Formula; Symmetry; Case; Functional; Remark; Result
Ag2Au2Ga3; C2/m; -; r²SCAN; -; "field gradient Vzz (Au) 6.66 ×10²¹ V/m²; field gradient's asymmetry (Au) 0.04; quadrupole coupling size (Au) 88.0 MHz; highest NQR line (Au) 44.0 MHz"
La6SiN4; Cmcm; -; r²SCAN; -; "nearest neighbours (La–N) 2.51 Å; nearest neighbours (La–Si) 3.03 Å"
TaCrMn; Imma; -; r2SCAN + SOC; -; "orbital moments (spins along [1 0 0.11], Ta) 0.003 μB; orbital moments (spins along [1 0 0.11], Cr) -0.033 μB; orbital moments (spins along [1 0 0.11], Mn) -0.010 μB; orbital moments (spins along [−0.22 0 1], Ta) 0.004 μB; orbital moments (spins along [−0.22 0 1], Cr) -0.020 μB; orbital moments (spins along [−0.22 0 1], Mn) 0.003 μB"
Bi4Te3Se3; R3m; holes; r2SCAN + SOC; The undoped crystal's own electrons and holes change the coefficient by 10 μV/K or more up to 10¹⁹ per cm³ at 300 K, up to 10²⁰ at 600 K and up to 10²⁰ at 900 K, and the second set's often at heavier doping and lower temperature too. Those values hang on the gap, and on giving electrons and holes the same relaxation time. r2SCAN usually makes a gap too narrow. HSE06 gives these bands a gap of 0.17 eV; "highest power factor over relaxation time (300 K) 9.9 ×10¹⁰ W/(m K² s); highest power factor over relaxation time (600 K) 18 ×10¹⁰ W/(m K² s); highest power factor over relaxation time (900 K) 26 ×10¹⁰ W/(m K² s)"
TiCoNiSn; F-43m; -; r2SCAN + SOC; -; orbital moments (spins along [1 −1 1], Ti) 0.013 μB
VRhPt; C2/m; -; r2SCAN + SOC; -; "orbital moments (spins along [0.23 0 1], V) 0.032 μB; orbital moments (spins along [0.23 0 1], Pt) 0.008 μB; orbital moments (spins along [−0.57 0 1], V) 0.007 μB; orbital moments (spins along [−0.57 0 1], Pt) 0.007 μB"
CoPd6Au; P4/mmm; -; r²SCAN; -; "mean Bader charge (Co) 0.62 e; mean Bader charge (Pd) -0.07 e; mean Bader charge (Au) -0.18 e"
CoRh2Ir; I4/mmm; 193Ir Mössbauer spectrum; r²SCAN; -; "quadrupole splitting (Ir) -0.51 mm/s; field gradient Vzz (Ir) -3.24 ×10²¹ V/m²; field gradient's asymmetry (Ir) 0.27"
Na3InCl6; P-31c; valence-band holes; HSE06 + SOC; The holes are so heavy that they may hop rather than move in bands, which the calculation assumes; "Seebeck coefficient at 900 K (doping 1e+18 per cm³) 908 μV/K; Seebeck coefficient at 900 K (doping 1e+19 per cm³) 710 μV/K; Seebeck coefficient at 900 K (doping 1e+20 per cm³) 512 μV/K; Seebeck coefficient at 900 K (doping 1e+21 per cm³) 314 μV/K"
YPd3Au2; Cmmm; 197Au Mössbauer spectrum; r²SCAN; -; "quadrupole splitting (Au) -1.34 mm/s; field gradient Vzz (Au) -12.4 ×10²¹ V/m²; field gradient's asymmetry (Au) 0.27"
α-ZrNI; Pmmn; -; HSE06 + SOC; -; "undoped Seebeck coefficient (a, 900 K) 210 μV/K; undoped Seebeck coefficient (b, 900 K) -828 μV/K; undoped Seebeck coefficient (c, 900 K) 1334 μV/K"
La4IrSi3; Pmm2; 193Ir Mössbauer spectrum; r²SCAN; -; "quadrupole splitting (Ir) 3.19 mm/s; field gradient Vzz (Ir) 20.7 ×10²¹ V/m²; field gradient's asymmetry (Ir) 0.04"
Sc2TiCu; P4/mmm; -; r²SCAN; -; universal anisotropy index 1.5
rhombohedral LaAlO3; -; Si replacing Al next to N replacing O; HSE; shallow levels aren't counted; lowest stable charge 0 e
Zr3RuIr2Ga3; P-62m; -; r²SCAN; -; "field gradient Vzz (Ir) 36.8 ×10²¹ V/m²; field gradient's asymmetry (Ir) 0.00; quadrupole coupling size (Ir) 727 MHz; highest NQR line (Ir) 363 MHz"
WTe2; P-6m2; electrons; HSE06 + SOC; -; "highest power factor over relaxation time (300 K) 24 ×10¹⁰ W/(m K² s); highest power factor over relaxation time (600 K) 58 ×10¹⁰ W/(m K² s); highest power factor over relaxation time (900 K) 83 ×10¹⁰ W/(m K² s)"